Simulation summary

Task: estimate the DFT (PBEsol) result for CsRbAu2Te2Se4 in C2, monoclinic (+1% uniaxial strain along [100]) (remark: doubtful).
Answer: relative permittivity ε_r (electronic contribution, averaged over directions) 10.38 and directionally averaged long-wavelength refractive index 3.222

Q: What does DFT (r2SCAN) give for SrCa2I6 in P-6, hexagonal?
A: The relative permittivity ε_r (electronic contribution, averaged over directions) is 4.480, the directionally averaged long-wavelength refractive index is 2.117 and the optical anisotropy Δn (n_e − n_o) is -0.024.

Task: estimate the DFT (PBEsol) result for AuAlSeS in P-1, triclinic (remark: doubtful).
Answer: relative permittivity ε_r (electronic contribution, averaged over directions) 9.888 and directionally averaged long-wavelength refractive index 3.144

Task: estimate the DFT (PBEsol) result for InAlPAs in P3m1 (+4.5% shear strain between [1-100] and [0001]) (remark: doubtful).
Answer: relative permittivity ε_r (electronic contribution, averaged over directions) 10.41 and directionally averaged long-wavelength refractive index 3.226

Q: What does PBEsol+D3(BJ) give for Ag2CaPbCl6 in R3, rhombohedral?
A: The relative permittivity ε_r (electronic contribution, averaged over directions) is 3.914, the directionally averaged long-wavelength refractive index is 1.978 and the optical anisotropy Δn (n_e − n_o) is -0.021.

Q: What does DFT (r2SCAN) give for AgCuAl2Te4 in I-4, tetragonal (+3% biaxial strain in the (100) plane, other dimensions held) (remark: doubtful)?
A: The relative permittivity ε_r (electronic contribution, averaged over directions) is 8.241 and the directionally averaged long-wavelength refractive index is 2.871.

Task: estimate the DFT (PBEsol) result for Rb2Sb2SSe3 in P1, triclinic.
Answer: relative permittivity ε_r (electronic contribution, averaged over directions) 5.947 and directionally averaged long-wavelength refractive index 2.439

Task: estimate the DFT (r2SCAN) result for Cs2RbKI4 in Cmmm, orthorhombic.
Answer: relative permittivity ε_r (electronic contribution, averaged over directions) 2.644 and directionally averaged long-wavelength refractive index 1.626

Q: What does DFT (PBEsol) give for Mg2Sb3As in C2, monoclinic (remark: doubtful)?
A: The relative permittivity ε_r (electronic contribution, averaged over directions) is 17.75 and the directionally averaged long-wavelength refractive index is 4.213.

Task: estimate the DFT (PBEsol) result for GaAl4Sb5 in Cm, monoclinic (remark: doubtful).
Answer: relative permittivity ε_r (electronic contribution, averaged over directions) 12.89 and directionally averaged long-wavelength refractive index 3.591

Task: estimate the DFT (r2SCAN) result for BeZn3SeTe2S in Pmm2, orthorhombic.
Answer: relative permittivity ε_r (electronic contribution, averaged over directions) 6.726 and directionally averaged long-wavelength refractive index 2.593

Q: What does DFT (PBEsol) give for Ga4AlAs5 in I-4, tetragonal (remark: doubtful)?
A: The relative permittivity ε_r (electronic contribution, averaged over directions) is 12.84, the average lattice thermal conductivity at 300 K is 28.33 W m⁻¹ K⁻¹, the lattice thermal conductivity κ_⊥ (normal to c) at 300 K is 28.39 W m⁻¹ K⁻¹, the c-axis phonon thermal conductivity κ_ph at T = 300 K is 28.20 W m⁻¹ K⁻¹, the isotopically pure lattice thermal conductivity κ_pure at 300 K, averaged over x, y and z is 28.68 W m⁻¹ K⁻¹ and the directionally averaged long-wavelength refractive index is 3.584.

Q: What does DFT (PBEsol) give for Ba2CaSrNb2O9 in P-3m1?
A: The relative permittivity ε_r (electronic contribution, averaged over directions) is 4.528, the directionally averaged long-wavelength refractive index is 2.128 and the optical anisotropy Δn (n_e − n_o) is -0.114.

Q: What does r²SCAN+D3(BJ)-ATM give for bronze-phase TiO2 (+1.5% uniaxial strain along [001], other dimensions held)?
A: The relative permittivity ε_r (electronic contribution, averaged over directions) is 5.525 and the directionally averaged long-wavelength refractive index is 2.351.
In the lab, unstrained TiO2 (anatase, I41/amd) shows a refractive index of 2.5612 (at 589.3 nm). In the lab, unstrained TiO2 (rutile, P42/mnm) shows an electronic permittivity of 7.37 (weighted mean over directions).

Task: estimate the EV93 result for Mg3Zn2S5 in I-4m2.
Answer: relative permittivity ε_r (electronic contribution, averaged over directions) 4.265, directionally averaged long-wavelength refractive index 2.065 and optical anisotropy Δn (n_e − n_o) -0.032

Q: What does r²SCAN+D3(BJ)-ATM give for Mg2Cd2STe3 in Cm?
A: The relative permittivity ε_r (electronic contribution, averaged over directions) is 5.766 and the directionally averaged long-wavelength refractive index is 2.401.

Q: What does DFT (LDA) give for SrH4O2BrCl in Cm, monoclinic?
A: The relative permittivity ε_r (electronic contribution, averaged over directions) is 2.698 and the directionally averaged long-wavelength refractive index is 1.643.

Task: estimate the r²SCAN+D3(BJ) result for Ba3SrO8 in Immm, orthorhombic.
Answer: relative permittivity ε_r (electronic contribution, averaged over directions) 3.302 and directionally averaged long-wavelength refractive index 1.817

Task: estimate the DFT (r2SCAN) result for KAg2BiCl6 in R-3.
Answer: relative permittivity ε_r (electronic contribution, averaged over directions) 3.070, directionally averaged long-wavelength refractive index 1.752 and optical anisotropy Δn (n_e − n_o) -0.250

Q: What does DFT (PBEsol) give for BaSrAg2S2Se in Cm (remark: doubtful)?
A: The relative permittivity ε_r (electronic contribution, averaged over directions) is 7.413 and the directionally averaged long-wavelength refractive index is 2.723.

Task: estimate the r²SCAN+D4 result for RbLiZnS2 in C2/c (+1.5% biaxial strain in the (100) plane).
Answer: relative permittivity ε_r (electronic contribution, averaged over directions) 4.001 and directionally averaged long-wavelength refractive index 2.000

Q: What does DFT (PBEsol) give for Lu4N2O3 in C2/m, monoclinic?
A: The relative permittivity ε_r (electronic contribution, averaged over directions) is 5.664 and the directionally averaged long-wavelength refractive index is 2.380.

Task: estimate the HLE16 result for B-V2O5 in C2/c, monoclinic.
Answer: relative permittivity ε_r (electronic contribution, averaged over directions) 8.967 and directionally averaged long-wavelength refractive index 2.995
As measured, V2O5 (Pmmn) has an electronic permittivity of 4 and a refractive index of 2.42.

Task: estimate the DFT (PBEsol) result for SrCu2SiS4 in I-42m, tetragonal (+3.6% biaxial strain in the (001) plane) (remark: doubtful).
Answer: relative permittivity ε_r (electronic contribution, averaged over directions) 7.622 and directionally averaged long-wavelength refractive index 2.761

Task: estimate the DFT (PBEsol) result for Mg2Sn2Se3Te in Cm (-1% biaxial strain in the (100) plane) (remark: doubtful).
Answer: relative permittivity ε_r (electronic contribution, averaged over directions) 18.76 and directionally averaged long-wavelength refractive index 4.331

Task: estimate the DFT (PBEsol) result for MgTl2SiSe4 in I-42m, tetragonal (+2% biaxial strain in the (001) plane, other dimensions held) (remark: doubtful).
Answer: relative permittivity ε_r (electronic contribution, averaged over directions) 8.862 and directionally averaged long-wavelength refractive index 2.977

Q: What does DFT (PBEsol) give for RbAuC2 in P4/mmm, tetragonal?
A: The relative permittivity ε_r (electronic contribution, averaged over directions) is 4.071, the directionally averaged long-wavelength refractive index is 2.018 and the optical anisotropy Δn (n_e − n_o) is 0.926.

Q: What does DFT (r2SCAN) give for CsK2TlF4 in Cm?
A: The relative permittivity ε_r (electronic contribution, averaged over directions) is 2.467 and the directionally averaged long-wavelength refractive index is 1.571.

Q: What does HLE16 give for HgMg3S4 in R3m, rhombohedral?
A: The relative permittivity ε_r (electronic contribution, averaged over directions) is 3.906 and the directionally averaged long-wavelength refractive index is 1.976.

Q: What does DFT (PBEsol) give for Bi2Se3 in P21/m, monoclinic (remark: doubtful)?
A: The relative permittivity ε_r (electronic contribution, averaged over directions) is 16.25 and the directionally averaged long-wavelength refractive index is 4.032.
Experimentally, Bi2Se3 (R-3m) has an electronic permittivity of 29 (in the basal plane).

Task: estimate the r²SCAN+D4 result for Li6Au2IBr3 in C2.
Answer: relative permittivity ε_r (electronic contribution, averaged over directions) 4.805 and directionally averaged long-wavelength refractive index 2.192

Task: estimate the DFT (r2SCAN) result for InTaO4 in Cmmm, orthorhombic.
Answer: relative permittivity ε_r (electronic contribution, averaged over directions) 4.579, directionally averaged long-wavelength refractive index 2.140 and minimum optical phonon frequency ω_min at the Γ point (imaginary modes negative) 10.30 cm⁻¹